{"formula": "HgZn2Br6", "sg": "C2/c, #15", "xc": "r2SCAN+rVV10", "ΔHf [eV per atom]": -0.8}
{"formula": "La2NiPt3As4", "sg": "P-4m2, #115", "xc": "DFT (r2SCAN)", "ε″ (interband, 3 eV)": 12, "ε″ (interband, 5 eV)": 8.5}
{"formula": "V2Mn3Ga", "sg": "Cmmm, #65", "xc": "DFT (r2SCAN)", "net magnetization [μB per atom]": 0.7}
{"formula": "Ba2Sr", "sg": "Cm, #8", "xc": "DFT (r2SCAN)", "saturation magnetization [T]": 0.005, "spin polarisation P(EF) [%]": -17}
{"formula": "CuAsO2", "sg": "P-1, #2", "xc": "r2SCAN+rVV10 shifted to the HSE06 gap", "long-wavelength refractive index": 2.26, "electronic contribution to the dielectric constant": 5.11, "refractive index n (λ = 589 nm)": 2.38, "Δn(λ → ∞)": 0.329, "birefringence Δn at 589 nm": 0.420, "direct absorption edge (α = 1 μm⁻¹) [eV]": 3.20}
{"formula": "TlHgUBr6", "sg": "P-31c", "xc": "r2SCAN+U", "E_above_hull [meV atom⁻¹]": 130, "mass density [g/cc]": 4.88}
{"formula": "Ca2InSnN", "sg": "P4/mmm, #123", "xc": "DFT (r2SCAN)", "σ_abs/V for a small spherical nanoparticle in water at λ = 400–700 nm [μm²/μm³]": 19, "σ_abs/V for a small spherical nanoparticle in water at λ = 700–1350 nm [μm²/μm³]": 5.8}
{"formula": "CrCoP", "sg": "P-62m, #189", "xc": "DFT (r2SCAN)", "mean Bader charge on chromium atoms [e]": 1.00, "mean Bader charge on cobalt atoms [e]": -0.03, "mean Bader charge on phosphorus atoms [e]": -0.97}